## Ba2Pd3AgSb4 (P-4m2)
r2SCAN+rVV10 results
N(EF): 0.43 per eV per atom

## HoCuGe (P63mc)
DFT (r2SCAN) results
N(EF): 0.13 per eV per atom

## Rb2NaMnBr6 (Fm-3m)
r2SCAN+U+rVV10 results
N(EF): 0.43 per eV per atom

## Ti5VN3 (Cmmm)
DFT (r2SCAN) results
N(EF): 0.42 per eV per atom

## Ta3VFe2 (P4/mmm)
DFT (r2SCAN) results
N(EF): 0.58 per eV per atom

## Ti3PtN (I4/mcm)
DFT (r2SCAN) results
N(EF): 0.48 per eV per atom

## Y4CPSe2 (P2/m)
DFT (r2SCAN) results
N(EF): 0.23 per eV per atom

## Rb6PaO6 (R-3)
DFT (r2SCAN) results
N(EF): 0.76 per eV per atom

## Ta2VRh (Ama2)
DFT (r2SCAN) results
N(EF): 0.46 per eV per atom

## MnRu3 (Imm2)
DFT (r2SCAN) results
N(EF): 0.78 per eV per atom

## Sc2Zr3Sb3 (P6_3/mcm)
DFT (r2SCAN) results
N(EF): 0.81 per eV per atom

## Ta2V3Cr (R-3m)
DFT (r2SCAN) results
N(EF): 0.40 per eV per atom

## Ti6Ga2C (P4/mmm)
DFT (r2SCAN) results
N(EF): 0.70 per eV per atom

## manganese diselenide (R-3m)
r2SCAN+rVV10 results
N(EF): 0.25 per eV per atom

## Pd2GaSb (P2_1/c)
DFT (r2SCAN) results
N(EF): 0.29 per eV per atom

## Mg2Rh2Ge3 (C2/m)
DFT (r2SCAN) results
N(EF): 0.30 per eV per atom

## SrIrAs2 (Cmcm)
DFT (r2SCAN) results
N(EF): 0.40 per eV per atom

## Ni5Pt7 (Pmmm)
DFT (r2SCAN) results
N(EF): 1.00 per eV per atom

## Sr6Ag5Zn (Cmmm)
DFT (r2SCAN) results
N(EF): 0.84 per eV per atom

## Ca3AgSn12 (P4/mmm)
DFT (r2SCAN) results
N(EF): 0.37 per eV per atom

## Y4Ni3Rh (Pmm2)
DFT (r2SCAN) results
N(EF): 0.70 per eV per atom

## TbFe6Ga6 (Immm)
DFT (r2SCAN) results
N(EF): 0.41 per eV per atom

## ZrNi6Zn6 (Immm)
DFT (r2SCAN) results
N(EF): 0.48 per eV per atom

## Sc6Sn2ON (Fm-3m)
DFT (r2SCAN) results
N(EF): 0.73 per eV per atom